According to r2SCAN+U, triclinic Mn₃Fe₄(PO₄)₆ (No. 2) has a max. atomic moment of 4.24 μ_B, a μ0M of 0.00 T and an energetic preference for ferromagnetism over the lowest-lying alternative ordering of -25.2 meV per magnetic atom. At the r2SCAN+rVV10 level, Sr2PtN2 (I4/mmm) shows a K0 of 81 GPa. At the Boltzmann equation in r2SCAN, with O's mass set to 64 level, BaAuO2 (C2/m) (temperature: 300, mass of: O, mass: 64.0) shows an average lattice thermal conductivity at 300 K (BTE, r2SCAN) with the atomic mass of one element changed of 2.43 W/m·K, a largest eigenvalue of κ_lat (r2SCAN, phonon BTE, T = 300 K, one element's mass altered) of 3.55 W/m·K, a κ_lat along the lowest-conductivity axis (T = 300 K, BTE, r²SCAN, mass of one atomic species changed) of 1.79 W/m·K, a ratio of maximum to minimum directional lattice thermal conductivity at 300 K from the Boltzmann transport equation with r2SCAN and an altered atomic mass for one element of 1.99, a direction-averaged κL at 300 K without isotope scattering (r2SCAN phonon BTE, modified atomic mass for one element) of 2.44 W/m·K and an average phonon linewidth-to-frequency ratio at 300 K from the r2SCAN Boltzmann transport equation with the mass of one element modified of 3.04 %. At the r2SCAN level, cubic ordered Cd₀.₇₅Zn₀.₂₅S (No. 215) shows a lattice contribution to the thermal conductivity at 300 K, maximized over direction (Boltzmann equation, r2SCAN functional) of 10.59 W/m·K. According to r2SCAN, monoclinic Gd₂GeO₅ (No. 14) has a phonon mean free path at which the normalized cumulative κL reaches 0.5 (BTE with r2SCAN, T = 300 K) of 15.4 nm and a four-phonon contribution to the total scattering rate of heat-carrying phonons at 300 K (BTE, r2SCAN) of 11.0 %. According to PBEsol, rhombohedral Pd₃Ge₄ (No. 166) has a cell volume per atom of 17.1 Å^3/atom. At the r2SCAN+rVV10, harmonic level, tetragonal ordered HgSe₀.₅S₀.₅ (No. 115) shows a lowest Γ-point optical phonon frequency (r2SCAN, negative if imaginary) of 9 cm^-1, a highest Γ-point phonon frequency without LO-TO splitting (r2SCAN) of 231 cm^-1, a minimum r2SCAN phonon frequency at cell-doubling zone-boundary points (negative if imaginary) of 4 cm^-1, a r2SCAN most negative phonon frequency (0 if no imaginary modes) of 0 cm^-1, an ω_max (r2SCAN) of 270 cm^-1 and a mode-averaged phonon frequency ω_avg from the r2SCAN meta-GGA of 123 cm^-1. According to r2SCAN, orthorhombic MnV₂O₅ (No. 63) has a cell volume per atom of 13.0 Å^3/atom. According to HSE06, trigonal Sr₂CdBr₆ (No. 147) has a calculated smallest direct gap of 3.90 eV. According to HSE06, on the structure from r2SCAN+U, NiV2O6 (P-1) has an ε∞ (HSE06) of 5.03. At the r2SCAN level, monoclinic Rb₂TeF₇ (No. 15) shows a K0 of 12 GPa. According to r2SCAN, the (001) surface of tetragonal DyCu₄Zn₂ (No. 139) has a vacuum work function of 4.00 eV. According to G0W0 from r2SCAN, hexagonal Y₂InN (No. 194) has a τe at 2 eV (G₀W₀) of 4.4 fs, a G₀W₀ IMFP for 2 eV electrons of 2.5 nm, a G₀W₀ IMFP for 5 eV electrons of 0.6 nm, a quasihole lifetime at 2 eV from one-shot GW of 2.5 fs and a hole λ_inel (2 eV, G₀W₀) of 1.3 nm. According to Boltzmann equation in r2SCAN, with Pb's mass set to 53, Sr2PbO4 (Pbam) (temperature: 300, mass of: Pb, mass: 53.0) has an average lattice thermal conductivity at 300 K (BTE, r2SCAN) with the atomic mass of one element changed of 7.18 W/m·K, a largest eigenvalue of κ_lat (r2SCAN, phonon BTE, T = 300 K, one element's mass altered) of 9.36 W/m·K, a κ_lat along the lowest-conductivity axis (T = 300 K, BTE, r²SCAN, mass of one atomic species changed) of 6.08 W/m·K, a ratio of maximum to minimum directional lattice thermal conductivity at 300 K from the Boltzmann transport equation with r2SCAN and an altered atomic mass for one element of 1.54, a direction-averaged κL at 300 K without isotope scattering (r2SCAN phonon BTE, modified atomic mass for one element) of 7.20 W/m·K and an average phonon linewidth-to-frequency ratio at 300 K from the r2SCAN Boltzmann transport equation with the mass of one element modified of 2.43 %. At the r2SCAN level, monoclinic Cu₂CdGeTeS₃ (No. 8) shows a K0 of 69 GPa. At the r2SCAN level, Mg6SeS5 (C2/m) shows a lattice contribution to the thermal conductivity at 300 K, maximized over direction (Boltzmann equation, r2SCAN functional) of 6.69 W/m·K. At the r2SCAN level, tetragonal RbCO (No. 139) shows a net magnetization of 0.00 μ_B/atom. At the Boltzmann equation in the hybrid HSE06 level, rutile SnO2 (P42/mnm) (temperature: 300) shows an average lattice thermal conductivity at 300 K from the Boltzmann transport equation (HSE06) of 46.87 W/m·K, a smallest eigenvalue of κ_lat (HSE06, phonon BTE, T = 300 K) of 39.70 W/m·K, a κL,max/κL,min at 300 K (HSE06, BTE) of 1.54, a mean ratio of phonon linewidth to phonon frequency at 300 K from the Boltzmann equation with HSE06 force constants of 0.69 % and a κC/(κP + κC) at 300 K (phonon BTE, HSE06) of 0.36 %. When it is measured, the thermal conductivity is 30.4 W/(m K) (328 K). According to r2SCAN, GeSe2 (Fdd2) (gap: HSE06, wavelength: 589, thickness: 500) has a calculated Kane energy at the minimum direct band gap of 0.10 eV. According to phonons at Γ and the response to a field (r2SCAN+rVV10), rhombohedral Al₄C₃ has a static permittivity entered in the AMSET transport calculation of 15.8 and a ħω_po of 79 meV. At the r2SCAN level, orthorhombic Ti₃MoNi (No. 63) shows a net magnetization of 0.00 μ_B/atom. At the r2SCAN level, the (001) surface of monoclinic SrLaMgRuO₆ (No. 7) (remark: may be polar) shows a surface energy γ of 1.43 J/m2. At the r2SCAN level, trigonal Ba₃Fe₃SbSi₂O₁₄ (No. 150) shows a ΔEf of -2.52 eV/atom. At the r2SCANh level, monoclinic La₄Ga₂O₉ (No. 14) shows a calculated band gap of 5.15 eV.